DFT results

PBEsol+DMFT gives rhombohedral VZrHfSe₆ (space group R3) a long-time d-shell moment in the paramagnet (maximum over sites) of 1.273 μB, a max. d-shell μ_inst of 2.071 μB and a quasiparticle mass enhancement of 2.056. PBEsol+DMFT gives LaCoZn3 (space group Pm-3m) a long-time d-shell moment in the paramagnet (maximum over sites) of 0.264 μB, a max. d-shell μ_inst of 1.326 μB and a quasiparticle mass enhancement of 1.270.